Computed values

Calculations on the reaction O(surface) + 2 HCl(g) → 2 Cl(surface) + H2O(g) on α-Al₂O₃(11̄02) (initially bare) after replacement of 4.1 O/nm² with 2 Cl per O (1.22 nm^2 surface supercell) with r2SCAN+rVV10 (remark: not checked against measurements; a rebuilt layer, which a real surface needn't reach) yield an average reaction energy from zero to this coverage of -1.17 eV and an average ΔE of reaction over the coverage range from 1.6 per nm² to the present coverage of -1.10 eV.
Calculations on the reaction N(surface) + 3 HF(g) → 3 F(surface) + NH3(g) on F-substituted (1.0 N per nm², 3 F per N removed) GaN(101̄0) with one F atop each top Ga and one H atop each top N (0.99 nm^2 surface supercell) with RPBE//r2SCAN+rVV10 (remark: not checked against measurements; a rebuilt layer, which a real surface needn't reach) yield an average reaction energy from zero to this coverage of -0.30 eV.
With r2SCAN+rVV10, we obtain for the reaction HCl(g) → HCl(surface, split or whole) on α-quartz SiO2(10-10) with 7.6 vicinal silanols per nm², after adsorbing 0.8 HCl per nm² (1.31 nm^2 surface supercell) (remark: not checked against measurements) an average reaction energy from zero to this coverage of -0.40 eV.
With rev-vdW-DF2//r2SCAN+rVV10, we obtain for the reaction O(g) → O(surface) on rhodium (111) surface, bare before adsorption, with 16.1 × 10¹⁴ O atoms/cm² adsorbed (0.75 nm^2 surface supercell) (remark: r2SCAN+rVV10 missed its lab check; r2SCAN+rVV10's magnetism here may be an artefact) an average reaction energy from zero to this coverage of -4.43 eV.
Calculations on the reaction 1/2 Cl2(g) → Cl(surface) on W(110) with 10.6 × 10¹⁴ Cl atoms/cm² adsorbed onto its 0.5 ML (2×1) phase of threefold-hollow O (1.13 nm^2 surface supercell) with r2SCAN+rVV10 (remark: this method missed its lab check; a rebuilt layer, which a real surface needn't reach) yield an average reaction energy from zero to this coverage of -1.76 eV and an average ΔE of reaction over the coverage range from 7.1 per nm² to the present coverage of -0.90 eV.
With r2SCAN+rVV10, we obtain for the reaction N(g) → N(surface) on iridium (100) surface, bare before adsorption, with 0.9 × 10¹⁴ N atoms/cm² adsorbed (1.18 nm^2 surface supercell) (remark: this method missed its lab check) an average reaction energy from zero to this coverage of -5.08 eV.
With HSE06//r2SCAN+rVV10, we obtain for the reaction 1/2 O2(g) → O(surface) on Cl-capped Ge(111) (Cl:Ge = 1:1 in the top layer) carrying 0.8 adsorbed O per nm² (1.25 nm^2 surface supercell) (remark: r2SCAN+rVV10 missed its lab check on metals; a rebuilt layer, which a real surface needn't reach) an average reaction energy from zero to this coverage of -1.31 eV.
Calculations on the reaction N(surface) + 3 HBr(g) → 3 Br(surface) + NH3(g) on (101̄0)-oriented β-phase Si₃N₄ with 3 Br in place of each of 0.8 N atoms per nm² of its originally bare surface (1.32 nm^2 surface supercell) with rev-vdW-DF2//r2SCAN+rVV10 (remark: not checked against measurements; a rebuilt layer, which a real surface needn't reach) yield an average reaction energy from zero to this coverage of -7.05 eV.
Calculations on the reaction 1/2 F2(g) → F(surface) on initially bare Au(111), after adsorbing 6.9 F per nm² (0.87 nm² cell) with r2SCAN+rVV10 (remark: this method missed its lab check; a rebuilt layer, which a real surface needn't reach) yield an average reaction energy from zero to this coverage of -1.86 eV and an average ΔE of reaction over the coverage range from 4.6 per nm² to the present coverage of -1.68 eV.
With RPBE//r2SCAN+rVV10, we obtain for the reaction O(g) → O(surface) on diamond(100)-(2×1), with one H on each dimer atom, after adsorbing 15.8 O per nm² (1.01 nm^2 surface supercell) (remark: r2SCAN+rVV10 missed its lab check on metals) an average reaction energy from zero to this coverage of -4.08 eV.
With r2SCAN+rVV10, we obtain for the reaction N(g) → N(surface) on initially unpassivated InP(110) with nitrogen adsorbed to an areal density of 2.7 atoms/nm² (1.47 nm^2 surface supercell) (remark: this method missed its lab check on metals; a rebuilt layer, which a real surface needn't reach) an average reaction energy from zero to this coverage of -4.73 eV.
Calculations on the reaction 1/2 O2(g) → O(surface) on silver (111) surface, bare before adsorption, with 20.8 × 10¹⁴ O atoms/cm² adsorbed (0.86 nm^2 surface supercell) with RPBE//r2SCAN+rVV10 (remark: r2SCAN+rVV10 missed its lab check; a rebuilt layer, which a real surface needn't reach; the slab may be too thin) yield an average reaction energy from zero to this coverage of 0.04 eV and an average ΔE of reaction over the coverage range from 13.9 per nm² to the present coverage of 0.11 eV.
Calculations on the reaction O(g) → O(surface) on CoSi₂(111) (Si/Co/Si trilayer termination) + 3.6 O/nm² (adsorbed on the bare surface) (1.10 nm^2 surface supercell) with r2SCAN+rVV10 (remark: not checked against measurements; a rebuilt layer, which a real surface needn't reach) yield an average reaction energy from zero to this coverage of -6.52 eV.
With rev-vdW-DF2//r2SCAN+rVV10, we obtain for the reaction 1/2 Cl2(g) → Cl(surface) on ruthenium (101̄0) surface, bare before adsorption, with 8.7 × 10¹⁴ Cl atoms/cm² adsorbed (0.92 nm^2 surface supercell) (remark: r2SCAN+rVV10 missed its lab check; r2SCAN+rVV10's magnetism here may be an artefact) an average reaction energy from zero to this coverage of -2.36 eV and an average ΔE of reaction over the coverage range from 6.5 per nm² to the present coverage of -2.08 eV.
With rev-vdW-DF2//r2SCAN+rVV10, we obtain for the reaction OH(surface) + 1/2 Br2(g) → Br(surface) + 1/2 O2(g) + 1/2 H2(g) on hydroxyl-terminated MgO(111) slab with 13.1 bridging OH per nm², modified by substituting Br for 3.3 OH per nm² (0.92 nm^2 surface supercell) (remark: not checked against measurements) an average reaction energy from zero to this coverage of 1.92 eV.
Calculations on the reaction HBr(g) → Br(surface) + 1/2 H2(g) on initially unpassivated GaAs(110) with bromine adsorbed to an areal density of 5.9 atoms/nm² (1.35 nm^2 surface supercell) with r2SCAN+rVV10 (remark: this method missed its lab check on metals; a rebuilt layer, which a real surface needn't reach) yield an average reaction energy from zero to this coverage of -1.20 eV.
Calculations on the reaction 1/2 S2(g) → S(surface) on S-adsorbed Si(100) (θ = 1.7 S/nm², clean starting surface: p(2×2), buckled dimers) (1.18 nm^2 surface supercell) with rev-vdW-DF2//r2SCAN+rVV10 (remark: r2SCAN+rVV10 missed its lab check on metals) yield an average reaction energy from zero to this coverage of -2.34 eV and an average ΔE of reaction over the coverage range from 0.8 per nm² to the present coverage of -2.34 eV.
With rev-vdW-DF2//r2SCAN+rVV10, we obtain for the reaction 1/2 F2(g) → F(surface) on F-covered (23.0 per nm²) rearranged C54-TiSi₂(001), starting from the bare surface (1.57 nm^2 surface supercell) (remark: not checked against measurements; a rebuilt layer, which a real surface needn't reach; r2SCAN+rVV10's magnetism here may be an artefact) an average reaction energy from zero to this coverage of -4.04 eV and an average ΔE of reaction over the coverage range from 15.3 per nm² to the present coverage of -3.84 eV.
Calculations on the reaction 1/2 H2(g) → H(surface) on 4H-SiC(000-1), with one H on each top C atom, after adsorbing 8.1 H per nm² (0.98 nm² cell) with HSE06//r2SCAN+rVV10 (remark: r2SCAN+rVV10 missed its lab check on metals; a rebuilt layer, which a real surface needn't reach; on the hexagonally stacked one of this polytype's two terraces) yield an average reaction energy from zero to this coverage of 0.16 eV and an average ΔE of reaction over the coverage range from 6.1 per nm² to the present coverage of 0.34 eV.
Calculations on the reaction HCl(g) → HCl(surface, split or whole) on hydroxylated monoclinic ZrO2(-111), with 4.5 bridging OH per nm², after adsorbing 0.8 HCl per nm² (1.33 nm² cell) with RPBE//r2SCAN+rVV10 (remark: not checked against measurements; a rebuilt layer, which a real surface needn't reach) yield an average reaction energy from zero to this coverage of -1.20 eV.
With r2SCAN+rVV10, we obtain for the reaction 1/2 H2(g) → H(surface) on initially unpassivated ZrN(100) with hydrogen adsorbed to an areal density of 4.8 atoms/nm² (0.84 nm^2 surface supercell) (remark: not checked against measurements; a rebuilt layer, which a real surface needn't reach) an average reaction energy from zero to this coverage of -0.14 eV and an average ΔE of reaction over the coverage range from 2.4 per nm² to the present coverage of -0.06 eV.
Calculations on the reaction HBr(g) → HBr(surface, split or whole) on previously adsorbate-free (111) face of Cu₂O loaded with 2.4 HBr per square nanometer (1.24 nm^2 surface supercell) with HSE06//r2SCAN+rVV10 (remark: not checked against measurements; a rebuilt layer, which a real surface needn't reach) yield an average reaction energy from zero to this coverage of -1.93 eV and an average ΔE of reaction over the coverage range from 0.8 per nm² to the present coverage of -2.05 eV.
Calculations on the reaction 1/2 O2(g) → O(surface) on initially bare Ta(110), after adsorbing 6.5 O per nm² (0.92 nm² cell) with r2SCAN+rVV10 (remark: this method missed its lab check) yield an average reaction energy from zero to this coverage of -5.32 eV and an average ΔE of reaction over the coverage range from 4.3 per nm² to the present coverage of -5.15 eV.
With RPBE//r2SCAN+rVV10, we obtain for the reaction O(surface) + 2 HF(g) → 2 F(surface) + H2O(g) on reconstructed fluorinated rutile TiO₂(110) bearing terminal and bridging F, with 3.5 O/nm² each substituted by 2 F (1.15 nm^2 surface supercell) (remark: not checked against measurements; a rebuilt layer, which a real surface needn't reach; sensitive to the slab's thickness) an average reaction energy from zero to this coverage of -0.89 eV and an average ΔE of reaction over the coverage range from 2.6 per nm² to the present coverage of -0.79 eV.